DFT results

Q: What does r2SCAN+rVV10 give for antipolar orthorhombic (Pbca) Hf0.5Zr0.5O2 with Er on 6.25% of the cation sites and compensating vacancies on 1.56% of the O sites (clamped to the polar phase's (001) plane at +2% biaxial strain, in its own lowest orientation, one quasi-random Hf15Zr15Er2O63 cell)?
A: The mean Bader charge of Er is 2.20 e, the mean Bader charge of Hf is 2.73 e, the mean Bader charge of Zr is 2.69 e and the mean Bader charge of O is -1.36 e.